Calculated properties

r²SCAN run on Zn2HgCdS4 (space group Cm), at 1.5 GPa finished: lattice constant a = 14.81 Å, lattice constant b = 3.935 Å, lattice constant c = 6.805 Å, density = 5.389 g/cm³, mean distance to the nearest neighbour = 2.370 Å, shortest distance from Hg to its first shell of neighbours = 2.494 Å